DFT results

Task: estimate the r2SCAN+rVV10 result for the AgMg (110)/baddeleyite-structured HfO₂ (−111) interface.
Answer: interface spacing 1.83 Å

Task: estimate the r2SCAN+rVV10 result for the Pt (111)/PbF₂ (111) interface.
Answer: interface spacing 2.16 Å

Task: estimate the r2SCAN+rVV10 result for the Tl (0001)/WO₂ (111) interface.
Answer: interface spacing 2.21 Å

Task: estimate the r2SCAN+rVV10 result for the Cu₃Au (111)/ZnF₂ (110) interface.
Answer: interface spacing 1.91 Å

Task: estimate the r2SCAN+rVV10 result for Ag(111) on BeAl2O4(101) (olivine structure).
Answer: interface spacing 1.78 Å

Task: estimate the r2SCAN+rVV10 result for the Cr (110)/PbF₂ (110) interface.
Answer: interface spacing 1.42 Å

Q: What does r2SCAN+rVV10 give for the Ag (111)/Sr-terminated SrSnO₃ (010) interface?
A: The interface spacing is 2.75 Å.

Q: What does r2SCAN+rVV10 give for the Ta (110)/Li₃PO₄ (010) interface?
A: The interface spacing is 2.36 Å.

Q: What does r2SCAN+rVV10 give for the Bi (0001)/Y-terminated YB₂ (11−21) interface?
A: The interface spacing is 1.43 Å.

Q: What does r2SCAN+rVV10 give for the Cu₃Au (111)/SrO (110) interface?
A: The interface spacing is 2.52 Å.

Q: What does r2SCAN+rVV10 give for the RuAl (110)/AlN (11−20) interface?
A: The interface spacing is 1.98 Å.

Task: estimate the r2SCAN+rVV10 result for Mo(110) on CuAlO2(01−12) (delafossite structure).
Answer: interface spacing 1.82 Å

Q: What does r2SCAN+rVV10 give for NiAl(110) on LiYF4(101) (scheelite structure)?
A: The interface spacing is 2.06 Å.

Task: estimate the r2SCAN+rVV10 result for the NiAl (110)/ZnO (11−20) interface.
Answer: interface spacing 1.99 Å

Task: estimate the r2SCAN+rVV10 result for the Rh (111)/InTaO₄ (010) interface.
Answer: interface spacing 2.13 Å

Task: estimate the r2SCAN+rVV10 result for the Ni (001)/CaF₂ (111) interface.
Answer: interface spacing 2.15 Å

Q: What does r2SCAN+rVV10 give for Ta(110) on ZrO2(100) (polar orthorhombic hafnia structure)?
A: The interface spacing is 1.35 Å.

Task: estimate the r2SCAN+rVV10 result for Ag(111) on NaTaO3(010) (orthorhombic perovskite structure).
Answer: interface spacing 2.51 Å

Task: estimate the r2SCAN+rVV10 result for the Pd (111)/La-terminated La₂SiO₅ (010) interface.
Answer: interface spacing 2.27 Å

Task: estimate the r2SCAN+rVV10 result for the Ru (0001)/α-silicon nitride-structured Si₃N₄ (10−10) interface.
Answer: interface spacing 1.89 Å

Task: estimate the r2SCAN+rVV10 result for the Rh (111)/MgSiN₂ (010) interface.
Answer: interface spacing 1.77 Å

Q: What does r2SCAN+rVV10 give for Ru(0001) on KCl(001) (rock salt structure)?
A: The interface spacing is 2.67 Å.

Q: What does r2SCAN+rVV10 give for the Pt (001)/CaO (001) interface?
A: The interface spacing is 2.44 Å.

Task: estimate the r2SCAN+rVV10 result for the RuAl (110)/Ta₂O₅ (111) interface.
Answer: interface spacing 1.55 Å